Calculated properties

Task: estimate the r2SCAN+rVV10 with HSE06 band edges result for Se vacancy in CsTbZnSe3 (Cmcm) (site 8f at 0 0.38 0.56, in the growth that favours it most) (remark: further charges may be stable).
Answer: defect formation energy at the valence band maximum (q = +2) -0.72 eV, defect formation energy at the valence band maximum (q = +1) 0.40 eV and defect formation energy at the valence band maximum (q = 0) 1.63 eV

Task: estimate the r²SCAN result for the (10-10) surface plane of Sr3GaN3 (P63/m) (top layer Sr, then N and Sr).
Answer: E_surf 1.05 J/m^2

Q: What does r2SCAN with HSE06 band edges give for an Y antisite on the Zn site (YZn) in Y2ZnO4 (C2/m) (at the allowed chemical potentials that minimize its formation energy)?
A: The defect formation energy with EF halfway between the VBM and CBM is 0.84 eV.

Task: estimate the r²SCAN result for the (100) surface of BaPtAuAl5 (Imm2) (ending in BaPtAuAl5 over BaPtAuAl5).
Answer: Δz of surface Ba (positive away from the slab center) 0.23 Å, Δz of surface Pt (positive away from the slab center) -0.15 Å and Δz of surface Au (positive away from the slab center) -0.07 Å

Q: What does HSE06 give for a C substitutional on O (CO) in KScO2 (R-3m) (remark: further charges may be stable)?
A: The trap level Et − Ev (4+/0) is 2.45 eV, the trap depth Ec − Et (4+/0) is 2.91 eV, the trap level Et − Ev (0/-) is 3.35 eV, the trap depth Ec − Et (0/-) is 2.01 eV, the trap level Et − Ev (-/2-) is 3.93 eV and the trap depth Ec − Et (-/2-) is 1.44 eV.

Task: estimate the HSE06 result for the (112) surface of beta-CrPO4 (Cmcm) (ending in O over O, from the bulk band edges).
Answer: ionization energy 8.56 eV

Task: estimate the r2SCAN with HSE06 band edges result for a S interstitial (S_i) in CdZn3S4 (P-43m).
Answer: zero-phonon line energy E_ZPL for capture of an electron by the defect with charge +1 2.26 eV, Franck–Condon relaxation energy on electron trapping by the +1 charge state 0.36 eV, ⟨ħω⟩ (e⁻ capture, initial q = +1) 41 meV, lower bound to the Huang-Rhys S factor for electron capture at a centre in charge state +1 8.8, classical barrier for nonradiative electron capture in the +1 charge state 2.49 eV and emission maximum assuming radiative electron capture by a center of charge +1 1.90 eV

Q: What does r2SCAN with HSE06 band edges give for a missing O atom (VO) in BaGe4O9 (P321) (Wyckoff site 6g, x = 0.25, y = 0.51, z = 0.33) (remark: further charges may be stable)?
A: The PL band width W(300 K) for electron capture by the +1 state is 0.77 eV.

Task: estimate the r²SCAN result for the (102) surface plane of BaMnPF (P4/nmm) (top layer MnF, then Ba).
Answer: atom-projected moment m of the Mn atoms closest to the surface 3.95 Bohr magnetons

Task: estimate the r²SCAN result for the (01-12) surface of Na2Mg(CO3)2 (R-3) (ending in O over Na).
Answer: theoretical surface band gap 4.76 eV

Task: estimate the HSE06 result for F on O's site next to a vacancy of Al in alpha-Al2O3 (R-3c) (remark: shallow levels aren't counted).
Answer: most negative stable charge state -2 e

Task: estimate the r²SCAN result for the (011) surface plane of Zr3TiBi2 (Immm) (top layer half a layer of Ti, then Bi).
Answer: E_surf 1.46 J/m^2

Task: estimate the r2SCAN+rVV10 with HSE06 band edges result for interstitial H in AgZnInSe3 (Cm).
Answer: trap level Et − Ev (+/0) 0.94 eV and trap depth Ec − Et (+/0) 0.01 eV

Q: What does r²SCAN give for the (10-10) surface plane of Na3As (P63/mmc) (top layer half a layer of Na, then Na2As, from the bulk band edges)?
A: The ionization energy is 2.78 eV.

Task: estimate the r2SCAN with HSE06 band edges result for a N interstitial (N_i) in Al7BN8 (Cm) (remark: further charges may be stable).
Answer: number of unpaired electrons (q = +3) 0.00, number of unpaired electrons (q = +2) 1, number of unpaired electrons (q = 0) 1, number of unpaired electrons (q = -1) 0.00 and number of unpaired electrons (q = -3) 0.00

Task: estimate the r2SCAN with HSE06 band edges result for a K substitutional on Ba (KBa) in melilite-type Ba2MgSi2O7 (remark: further charges may be stable).
Answer: zero-phonon line energy E_ZPL for capture of an electron by the defect with charge 0 4.71 eV, Franck–Condon relaxation energy on electron trapping by the 0 charge state 1.21 eV, ⟨ħω⟩ (e⁻ capture, initial q = 0) 73 meV, lower bound to the Huang-Rhys S factor for electron capture at a centre in charge state 0 16.7, classical barrier for nonradiative electron capture in the 0 charge state 2.53 eV and emission maximum assuming radiative electron capture by a center of charge 0 3.50 eV

Task: estimate the r2SCAN+rVV10 with HSE06 band edges result for a Te substitutional on Bi (TeBi) in SrMg2Bi2 (P-3m1) (at the allowed chemical potentials that minimize its formation energy).
Answer: defect formation energy at the valence band maximum (q = +1) -0.31 eV and defect formation energy at the valence band maximum (q = 0) 0.81 eV

Task: estimate the r2SCAN+rVV10 with HSE06 band edges result for Nb vacancy in Cs5Nb2S4Cl9 (Immm) (remark: further charges may be stable).
Answer: number of unpaired electrons (q = 0) 1, number of unpaired electrons (q = -1) 0.00, number of unpaired electrons (q = -2) 1 and number of unpaired electrons (q = -3) 0.00

Task: estimate the r2SCAN with HSE06 band edges result for a La interstitial (La_i) in La4Al2O9 (P21/c) (at the allowed chemical potentials that minimize its formation energy).
Answer: defect formation energy at the valence band maximum (q = +3) -9.34 eV, defect formation energy at the valence band maximum (q = +2) -5.18 eV, defect formation energy at the valence band maximum (q = +1) -0.54 eV, defect formation energy at the valence band maximum (q = 0) 4.54 eV and defect formation energy at the valence band maximum (q = -1) 9.91 eV

Q: What does r²SCAN give for a P substitutional on Si (PSi) in HfSiO4 (I41/amd) (remark: some electrons of P_Si(-5) may be the host's own; P_Si(-5) may not be converged)?
A: The metastable trap level Et − Ev (4-/5-) is 5.66 eV.

Q: What does HSE06 give for GaSe (P63/mmc)?
A: The theoretical band gap of the monolayer is 2.99 eV.

Q: What does HSE06 give for the S–O complex (S_O–O_i) in baddeleyite-type HfO2 (remark: S_O–O_i(+2) has rearranged away from the named sites)?
A: The E_bind for EF at midgap (energy cost of separating the pair) is 1.42 eV.

Q: What does r²SCAN give for the (001) surface plane of YCuOTe (P4/nmm) (top layer half a layer of Cu, then Te, from the bulk band edges)?
A: The electron affinity χ is 3.14 eV.

Q: What does r2SCAN+rVV10 give for a chemically disordered alloy of In0.625Mo0.375P (F-43m) (remark: The cell didn't keep the structure that is given, since its atoms lie 0.42 Å (rms) from their sites, so its values are those of a distorted form)?
A: The alloy formation energy relative to the end members is 61.6 meV atom⁻¹, the symmetric Margules parameter W is 0.526 eV per shared site, the density ρ is 5.08 g/cm³ and the relative volume of mixing ΔV_mix/V_Vegard is -2.7 %.

Task: estimate the HSE06 result for an O interstitial (O_i) in SbO(AsO4) (P212121).
Answer: trap level Et − Ev (2+/0) 1.94 eV, trap depth Ec − Et (2+/0) 2.03 eV, trap level Et − Ev (0/2-) 3.48 eV and trap depth Ec − Et (0/2-) 0.49 eV

Task: estimate the r2SCAN+rVV10 with HSE06 band edges result for a C substitutional on As (CAs) in InGa3As4 (P-43m) (at the allowed chemical potentials that minimize its formation energy).
Answer: defect formation energy at the valence band maximum (q = 0) 2.32 eV and defect formation energy at the valence band maximum (q = -1) 2.35 eV

Task: estimate the r2SCAN with HSE06 band edges result for a Be substitutional on B (BeB) in beta-CaB4O7 (site 4b, x/a = 0.25, y/b = 0.82, z/c = 0.02) (remark: further charges may be stable).
Answer: trap level Et − Ev (0/-) 1.77 eV and trap depth Ec − Et (0/-) 6.82 eV

Task: estimate the r²SCAN result for a neutral Cu vacancy in stannite Cu2CdSnS4 (I-42m) (Cu-rich).
Answer: unrelaxed defect formation energy 0.77 eV

Q: What does HSE06 on a learned potential's paths give for diffusion of interstitial Sr in weberite Sr2Sb2O7 (ion charge: 2, path: the easiest)?
A: The migration energy barrier is 0.20 eV.

Q: What does r²SCAN give for the (10-10) surface plane of Zr5AlSn3 (P63/mcm) (top layer Sn, then Zr)?
A: The WF is 4.28 eV.

Q: What does r²SCAN give for the (20-1) surface plane of Rh7Bi4S4 (C2/m) (top layer half a layer of Rh, then Bi)?
A: The E_surf is 0.89 J/m^2.

Q: What does DD-RSH-CAM give for a Se antisite on the Sb site (SeSb) in SbAs3Se6 (P21/m)?
A: The trap level Et − Ev (+/-) is 0.17 eV and the trap depth Ec − Et (+/-) is 0.70 eV.